Computed values

Q: What does MACE-MPA-0 (machine-learned potential) give for tetragonal Al₄PSbAs₂ (I4̄) (+2.4% biaxial strain in (110), no Poisson relaxation)?
A: The strain-induced change in total energy is 14.46 meV/atom and the mean in-plane normal stress in the tension-positive convention is 3.782 GPa.

Q: What does PBEsol give for Ca4HfN4 (P-1) (-1% biaxial strain in the (100) plane)?
A: The strain-induced change in total energy is 1.814 meV/atom and the mean in-plane normal stress in the tension-positive convention is -1.658 GPa.

Q: What does MACE-MPA-0 (machine-learned potential) give for orthorhombic Ba₂TiPbO₆ (Amm2) (+6.75% [001]/[010] shear strain)?
A: The strain-induced change in total energy is 7.082 meV/atom and the shear stress τ is 1.998 GPa.

Q: What does PET-OMat-S+D3(BJ) (machine-learned potential) give for monoclinic TaNbP₂ (Pc) ((001) biaxial strain, ε = -2%)?
A: The strain-induced change in total energy is 15.56 meV/atom and the mean in-plane normal stress in the tension-positive convention is -8.194 GPa.

Task: estimate the PBEsol result for Hf3ZrO8 (I-42m) (+1% uniaxial strain along [001]).
Answer: strain-induced change in total energy 0.923 meV/atom and σ_uniaxial (tensile > 0) 2.981 GPa

Q: What does PET-OMat-S (machine-learned potential) give for hexagonal SnSiC₂ (P6₃mc) (+4.5% [11̄00]/[0001] shear strain)?
A: The strain-induced change in total energy is 7.622 meV/atom and the shear stress τ is 4.098 GPa.

Q: What does PET-OMat-S (machine-learned potential) give for rhombohedral ScTlSe₂ (R3̄m) (-1.2% axial strain in the [0001] direction)?
A: The strain-induced change in total energy is 0.787 meV/atom and the σ_uniaxial (tensile > 0) is -0.772 GPa.

Q: What does PET-OMat-S (machine-learned potential) give for LuCu6Al6 (Immm) (-1.6% biaxial strain in the (001) plane)?
A: The strain-induced change in total energy is 5.542 meV/atom and the mean in-plane normal stress in the tension-positive convention is -3.964 GPa.

Task: estimate the PBE result for rhombohedral ScInN₂ (R3̄m) ((0001) biaxial strain, ε = -0.5%).
Answer: strain-induced change in total energy 0.883 meV/atom and mean in-plane normal stress in the tension-positive convention -2.103 GPa

Task: estimate the CHGNet 0.3.0 (machine-learned potential) result for trilayer nickelate La-438 ((001) biaxial strain, ε = +2%).
Answer: strain-induced change in total energy 7.120 meV/atom and mean in-plane normal stress in the tension-positive convention 3.905 GPa

Q: What does PBEsol give for a two-dimensional crystal of BiSbTe₃ (ε_biax = +2% in plane)?
A: The strain-induced change in total energy is 5.640 meV/atom and the mean in-plane stress (σ_xx + σ_yy)/2 (negative in compression) is 1.371 N/m.

Q: What does MACE-MPA-0+D3(BJ) (machine-learned potential) give for monoclinic aluminum trichloride (C2/m) ((001) biaxial strain, ε = +1.5%)?
A: The strain-induced change in total energy is 2.944 meV/atom and the mean in-plane normal stress in the tension-positive convention is 1.355 GPa.

Task: estimate the PBE result for tetragonal Sc₄InN₅ (I4/mmm) ((001) biaxial strain, ε = +1.5%).
Answer: strain-induced change in total energy 5.809 meV/atom and mean in-plane normal stress in the tension-positive convention 5.226 GPa

Task: estimate the PET-MAD-S 1.6 (machine-learned potential) result for hexagonal BaTiTe₃ (P6₃/mmc) ((0001) biaxial strain, ε = +1%).
Answer: strain-induced change in total energy 1.464 meV/atom and mean in-plane normal stress in the tension-positive convention 0.718 GPa

Q: What does PET-OMat-S (machine-learned potential) give for a sheet of HfTiS2Se2 (+2.4% uniaxial strain along a shortest lattice vector)?
A: The strain-induced change in total energy is 4.164 meV/atom and the uniaxial membrane stress (negative in compression) is 1.480 N/m.

Task: estimate the PBEsol result for monoclinic KFeTe₂ (C2/c) (+3% biaxial strain in (010), no Poisson relaxation) (remark: doubtful: it includes the strain energy of another functional's geometry).
Answer: strain-induced change in total energy 23.94 meV/atom

Q: What does PBE give for trigonal Hf₃ZrNb₂N₆ (P3m1) ((0001) biaxial strain, ε = +1.2%) (remark: doubtful)?
A: The strain-induced change in total energy is 4.026 meV/atom.

Q: What does rigid-ion Morse (force field) give for inverse spinel magnesium orthostannate (Imma) (+4.5% [010]/[001] shear strain)?
A: The strain-induced change in total energy is 6.610 meV/atom and the shear stress τ is 4.050 GPa.

Task: estimate the PET-OMAD-S (machine-learned potential) result for GeSi5N8 (Pm) (-3% biaxial strain in the (010) plane).
Answer: strain-induced change in total energy 30.76 meV/atom and mean in-plane normal stress in the tension-positive convention -15.52 GPa

Task: estimate the SevenNet-0 (machine-learned potential) result for tetragonal KAg₂AsO₄ (I4̄2m) (+1.5% axial strain in the [110] direction).
Answer: strain-induced change in total energy 0.369 meV/atom and σ_uniaxial (tensile > 0) 0.481 GPa

Task: estimate the PBEsol result for a two-dimensional crystal of HfSnSSe₃ (ε_biax = +3% in plane).
Answer: strain-induced change in total energy 14.55 meV/atom and mean in-plane stress (σ_xx + σ_yy)/2 (negative in compression) 1.419 N/m

Task: estimate the MACE-MPA-0 (machine-learned potential) result for monoclinic barium bismuth oxide (C2/m) (+2.4% biaxial strain in (010), no Poisson relaxation).
Answer: strain-induced change in total energy 15.07 meV/atom and mean in-plane normal stress in the tension-positive convention 5.565 GPa

Q: What does PBEsol give for spinel cadmium gallium oxide (Fd3̄m) ((001) biaxial strain, ε = -0.5%)?
A: The strain-induced change in total energy is 0.404 meV/atom and the mean in-plane normal stress in the tension-positive convention is -0.857 GPa.

Task: estimate the PBE result for orthorhombic CuGaSSe (Pmm2) (+2% biaxial strain in (001), no Poisson relaxation).
Answer: strain-induced change in total energy 7.075 meV/atom and mean in-plane normal stress in the tension-positive convention 2.687 GPa